DFT results

| formula | symmetry | expt. | theory | remark | calculated E_g [eV] |
|---|---|---|---|---|---|
| tetragonal PdY₂BaO₅ | No. 127 | - | r²SCAN | - | 2.5 |
| 2H-WSe2 | P63/mmc | band gap = 1.2 eV (indirect) | HSE | - | 1.5 |
| trigonal BaRaO₂ | No. 164 | - | r²SCAN | - | 2.2 |
| Rb2SiS3 | C2/m | - | r²SCAN+rVV10 | - | 3.2 |
| tetragonal OsPrGe | No. 129 | - | r²SCAN | 4f levels left out | 0.0 |
| monoclinic SnLaI | No. 12 | - | r²SCAN+rVV10 | - | 0.0 |
| monoclinic Pb₂TeO₅ | No. 15 | - | r²SCAN | - | 2.7 |
| cubic SnTi₃B | No. 221 | - | r²SCAN+rVV10 | - | 0.0 |
| CuMg2O2F | R-3m | - | DD-r²SCANH with spin-orbit coupling | - | 4.0 |
| tetragonal LuScP₂O₈ | No. 119 | - | HSE | - | 6.4 |
| hexagonal SnAu₅ | No. 189 | SnAu5 (R32): band gap = 0 eV (a metal, no gap) | r²SCAN | - | 0.0 |
| GdCrGe3 | P63/mmc | - | r²SCAN | - | 0.0 |